Simulation summary

DFT (PBEsol) predicts that wurtzite AlN with Mg on 16.7% of the cation sites and Hf on 16.7% of the cation sites ((0001) film at +3% biaxial strain, one quasi-random Al32Mg8Hf8N48 cell, single domain) (remark: not checked against measurements) has an elastic stiffness constant C11 of 268 GPa, an elastic stiffness constant C12 of 120 GPa, an elastic stiffness constant C13 of 122 GPa, an elastic stiffness constant C33 of 129 GPa and an elastic stiffness constant C44 of 112 GPa.
DFT (PBEsol) gives polar orthorhombic (Pca21) ZrO₂ with Sc on 12.5% of the cation sites and Ta on 12.5% of the cation sites (cell and ions relaxed to zero stress, single Zr₂₄Sc₄Ta₄O₆₄ SQS cell, single-domain state, 1 along the long axis, 3 along P measured from the fluorite phase) (remark: not checked against measurements) an elastic stiffness constant C11 of 347 GPa, an elastic stiffness constant C22 of 369 GPa, an elastic stiffness constant C33 of 359 GPa, an elastic stiffness constant C23 of 122 GPa, an elastic stiffness constant C13 of 102 GPa and an elastic stiffness constant C12 of 136 GPa.
r2SCAN meta-GGA predicts that wurtzite AlN with 33.3% Y on the cation sublattice ((0001) film, -3% biaxial strain, one Al₃₂Y₁₆N₄₈ SQS, single-domain) (remark: not checked against measurements) has an elastic stiffness constant C11 of 261 GPa, an elastic stiffness constant C12 of 137 GPa, an elastic stiffness constant C13 of 130 GPa, an elastic stiffness constant C33 of 279 GPa and an elastic stiffness constant C44 of 51 GPa.
r2SCAN meta-GGA gives polar orthorhombic (Pca21) Hf0.5Zr0.5O2 ((011) film at +1% biaxial strain, one quasi-random Hf16Zr16O64 cell, single domain, axis 1 the long one and 3 along the polarization as counted from fluorite) (remark: not checked against measurements) an elastic stiffness constant C11 of 320 GPa, an elastic stiffness constant C22 of 385 GPa, an elastic stiffness constant C33 of 383 GPa, an elastic stiffness constant C23 of 121 GPa, an elastic stiffness constant C13 of 85 GPa and an elastic stiffness constant C12 of 118 GPa.
DFT-LDA predicts that polar orthorhombic (Pca21) ZrO₂ with Sr on 6.25% of the cation sites and Mo on 6.25% of the cation sites (cell and ions relaxed to zero stress, single Zr₂₈Sr₂Mo₂O₆₄ SQS cell, single-domain state, 1 along the long axis, 3 along P measured from the fluorite phase) (remark: not checked against measurements) has an elastic stiffness constant C11 of 344 GPa, an elastic stiffness constant C22 of 360 GPa, an elastic stiffness constant C33 of 339 GPa, an elastic stiffness constant C23 of 126 GPa, an elastic stiffness constant C13 of 116 GPa and an elastic stiffness constant C12 of 143 GPa.
DFT-LDA gives vacancy-compensated Zn-doped Pca2₁ Hf₀.₅Zr₀.₅O₂, Zn on 3.12% of cation sites and vacancies on 1.56% of O sites (ε_biax = +2%, (001) film, one Zr₁₆Hf₁₅ZnO₆₃ SQS, monodomain, axes: 1 long, 3 along P (P = 0 in fluorite)) (remark: not checked against measurements) an elastic stiffness constant C11 of 304 GPa, an elastic stiffness constant C22 of 367 GPa, an elastic stiffness constant C33 of 350 GPa, an elastic stiffness constant C23 of 116 GPa, an elastic stiffness constant C13 of 98 GPa and an elastic stiffness constant C12 of 102 GPa.
r²SCAN+rVV10 predicts that wurtzite AlN with 8.33% Y on the cation sublattice ((0001) film, +1% biaxial strain, one Al₄₄Y₄N₄₈ SQS, single-domain) (remark: not checked against measurements) has an elastic stiffness constant C11 of 344 GPa, an elastic stiffness constant C12 of 130 GPa, an elastic stiffness constant C13 of 113 GPa, an elastic stiffness constant C33 of 306 GPa and an elastic stiffness constant C44 of 114 GPa.
DFT (PBEsol) predicts that w-AlN:La with La at 8.33% of cation sites, located in every other (0001) cation plane (Al₄₄La₄N₄₈ supercell, cell relaxed to zero stress, no domain walls) (remark: not checked against measurements) has an elastic stiffness constant C11 of 316 GPa, an elastic stiffness constant C12 of 130 GPa, an elastic stiffness constant C13 of 103 GPa, an elastic stiffness constant C33 of 333 GPa and an elastic stiffness constant C44 of 86 GPa.
r²SCAN+rVV10 gives polar orthorhombic (Pca21) ZrO2 with Y on 6.25% of the cation sites and compensating vacancies on 1.56% of the O sites ((001) film at +3% biaxial strain, one quasi-random Zr30Y2O63 cell, single domain, axis 1 the long one and 3 along the polarization as counted from fluorite) (remark: not checked against measurements) an elastic stiffness constant C11 of 154 GPa, an elastic stiffness constant C22 of 322 GPa, an elastic stiffness constant C33 of 317 GPa, an elastic stiffness constant C23 of 96 GPa, an elastic stiffness constant C13 of 47 GPa and an elastic stiffness constant C12 of 27 GPa.
HSE06 hybrid DFT predicts that polar orthorhombic (Pca21) HfO2 with Ta on 12.5% of the cation sites and N on 6.25% of the anion sites (stress-free, one quasi-random Hf28Ta4O60N4 cell, single domain, axis 1 the long one and 3 along the polarization as counted from fluorite) (remark: not checked against measurements) has an elastic stiffness constant C11 of 382 GPa, an elastic stiffness constant C22 of 431 GPa, an elastic stiffness constant C33 of 431 GPa, an elastic stiffness constant C23 of 139 GPa, an elastic stiffness constant C13 of 107 GPa and an elastic stiffness constant C12 of 141 GPa.
DFT-LDA gives wurtzite AlN with Ca on 16.7% of the cation sites and Hf on 16.7% of the cation sites ((0001) film at 0% biaxial strain, one quasi-random Al32Ca8Hf8N48 cell, single domain) (remark: not checked against measurements) an elastic stiffness constant C11 of 271 GPa, an elastic stiffness constant C12 of 138 GPa, an elastic stiffness constant C13 of 123 GPa, an elastic stiffness constant C33 of 212 GPa and an elastic stiffness constant C44 of 81 GPa.
DFT-LDA predicts that wurtzite AlN with 8.33% Gd on the cation sublattice ((0001) film, +1% biaxial strain, one Al₄₄Gd₄N₄₈ SQS, single-domain) (remark: not checked against measurements) has an elastic stiffness constant C11 of 333 GPa, an elastic stiffness constant C12 of 132 GPa, an elastic stiffness constant C13 of 117 GPa, an elastic stiffness constant C33 of 298 GPa and an elastic stiffness constant C44 of 106 GPa.
r2SCAN meta-GGA predicts that polar orthorhombic (Pca21) HfO2 with Sc on 6.25% of the cation sites and compensating vacancies on 1.56% of the O sites ((111) film at -2% biaxial strain, one quasi-random Hf30Sc2O63 cell, single domain, axis 1 the long one and 3 along the polarization as counted from fluorite) (remark: not checked against measurements) has an elastic stiffness constant C11 of 427 GPa, an elastic stiffness constant C22 of 420 GPa, an elastic stiffness constant C33 of 419 GPa, an elastic stiffness constant C23 of 145 GPa, an elastic stiffness constant C13 of 137 GPa and an elastic stiffness constant C12 of 176 GPa.
r2SCAN meta-GGA gives vacancy-compensated Al-doped Pca2₁ Hf₀.₅Zr₀.₅O₂, Al on 6.25% of cation sites and vacancies on 1.56% of O sites (ε_biax = +1%, (111) film, one Hf₁₅Zr₁₅Al₂O₆₃ SQS, monodomain, axes: 1 long, 3 along P (P = 0 in fluorite)) (remark: not checked against measurements) an elastic stiffness constant C11 of 263 GPa, an elastic stiffness constant C22 of 368 GPa, an elastic stiffness constant C33 of 385 GPa, an elastic stiffness constant C23 of 124 GPa, an elastic stiffness constant C13 of 75 GPa and an elastic stiffness constant C12 of 96 GPa.
DFT (PBEsol) gives wurtzite AlN with Ca on 16.7% of the cation sites and Zr on 16.7% of the cation sites ((0001) film at 0% biaxial strain, one quasi-random Al32Ca8Zr8N48 cell, single domain) (remark: not checked against measurements) an elastic stiffness constant C11 of 253 GPa, an elastic stiffness constant C12 of 129 GPa, an elastic stiffness constant C13 of 114 GPa, an elastic stiffness constant C33 of 201 GPa and an elastic stiffness constant C44 of 75 GPa.
DFT-LDA predicts that wurtzite AlN with 33.3% Yb on the cation sublattice (zero external stress, random alloy modelled by one Al₃₂Yb₁₆N₄₈ SQS, no domain walls) (remark: not checked against measurements) has an elastic stiffness constant C11 of 275 GPa, an elastic stiffness constant C12 of 144 GPa, an elastic stiffness constant C13 of 133 GPa, an elastic stiffness constant C33 of 217 GPa and an elastic stiffness constant C44 of 84 GPa.
HSE06 hybrid DFT gives vacancy-compensated Y-doped Pca2₁ ZrO₂, Y on 12.5% of cation sites and vacancies on 3.12% of O sites (cell and ions relaxed to zero stress, single Zr₂₈Y₄O₆₂ SQS cell, single-domain state, 1 along the long axis, 3 along P measured from the fluorite phase) (remark: not checked against measurements; a more distorted form of the stress-free polar phase is lower) an elastic stiffness constant C11 of 327 GPa, an elastic stiffness constant C22 of 372 GPa, an elastic stiffness constant C33 of 385 GPa, an elastic stiffness constant C23 of 131 GPa, an elastic stiffness constant C13 of 105 GPa and an elastic stiffness constant C12 of 132 GPa.
r²SCAN+rVV10 gives oxygen-deficient ferroelectric o-phase HfO₂ (Pca2_1), uncompensated, O-site vacancy fraction 1.56% (-2% biaxially strained single-domain (001) film, Hf₃₂O₆₃ cell, axes 1 and 3 along the long axis and the fluorite-referenced polarization, respectively) (remark: not checked against measurements) an elastic stiffness constant C11 of 477 GPa, an elastic stiffness constant C22 of 421 GPa, an elastic stiffness constant C33 of 428 GPa, an elastic stiffness constant C23 of 152 GPa, an elastic stiffness constant C13 of 147 GPa and an elastic stiffness constant C12 of 208 GPa.
r2SCAN meta-GGA gives vacancy-compensated La-doped Pca2₁ ZrO₂, La on 6.25% of cation sites and vacancies on 1.56% of O sites (ε_biax = -3%, (111) film, one Zr₃₀La₂O₆₃ SQS, monodomain, axes: 1 long, 3 along P (P = 0 in fluorite)) (remark: not checked against measurements) an elastic stiffness constant C11 of 356 GPa, an elastic stiffness constant C22 of 373 GPa, an elastic stiffness constant C33 of 390 GPa, an elastic stiffness constant C23 of 134 GPa, an elastic stiffness constant C13 of 132 GPa and an elastic stiffness constant C12 of 154 GPa.
r2SCAN meta-GGA gives wurtzite GaN with 33.3% La on the cation sublattice ((0001) film, +3% biaxial strain, one Ga₃₂La₁₆N₄₈ SQS, single-domain) (remark: not checked against measurements) an elastic stiffness constant C11 of 129 GPa, an elastic stiffness constant C12 of 63 GPa, an elastic stiffness constant C13 of 99 GPa, an elastic stiffness constant C33 of 199 GPa and an elastic stiffness constant C44 of 46 GPa.
r²SCAN+rVV10 predicts that vacancy-compensated Ba-doped Pca2₁ HfO₂, Ba on 3.12% of cation sites and vacancies on 1.56% of O sites (ε_biax = +1%, (111) film, one Hf₃₁BaO₆₃ SQS, monodomain, axes: 1 long, 3 along P (P = 0 in fluorite)) (remark: not checked against measurements) has an elastic stiffness constant C11 of 354 GPa, an elastic stiffness constant C22 of 372 GPa, an elastic stiffness constant C33 of 376 GPa, an elastic stiffness constant C23 of 118 GPa, an elastic stiffness constant C13 of 99 GPa and an elastic stiffness constant C12 of 127 GPa.
DFT (PBEsol) gives wurtzite GaN with 8.33% Nd on the cation sublattice (zero external stress, random alloy modelled by one Ga₄₄Nd₄N₄₈ SQS, no domain walls) (remark: not checked against measurements) an elastic stiffness constant C11 of 296 GPa, an elastic stiffness constant C12 of 125 GPa, an elastic stiffness constant C13 of 102 GPa, an elastic stiffness constant C33 of 316 GPa and an elastic stiffness constant C44 of 78 GPa.
DFT-LDA gives the polar o-phase of HfO₂ (space group Pca2_1) doped with Mo at 6.25% of cation sites and charge-balanced by vacancies on 3.12% of cation sites (cell and ions relaxed to zero stress, single Hf₂₉Mo₂O₆₄ SQS cell, single-domain state, 1 along the long axis, 3 along P measured from the fluorite phase) (remark: not checked against measurements) an elastic stiffness constant C11 of 381 GPa, an elastic stiffness constant C22 of 375 GPa, an elastic stiffness constant C33 of 359 GPa, an elastic stiffness constant C23 of 128 GPa, an elastic stiffness constant C13 of 118 GPa and an elastic stiffness constant C12 of 153 GPa.
r2SCAN meta-GGA predicts that wurtzite ZnO with 25% Be on the cation sublattice (zero external stress, random alloy modelled by one Zn₃₆Be₁₂O₄₈ SQS, no domain walls) (remark: not checked against measurements) has an elastic stiffness constant C11 of 243 GPa, an elastic stiffness constant C12 of 129 GPa, an elastic stiffness constant C13 of 112 GPa, an elastic stiffness constant C33 of 248 GPa and an elastic stiffness constant C44 of 52 GPa.